When In₅GaAlN₇ [R3m] is calculated with hybrid DFT (HSE06), the computed minimum direct energy gap is 1.661 eV.